Calculated properties

* Ti4B3C [Cm]: SevenNet-l3i5 (machine-learned potential) (remark: doubtful: the cell and its end members may not have kept one structure) energy of mixing ΔE_mix (reference states: TiB and TiC, both in space group Cmcm) 71.87 meV atom⁻¹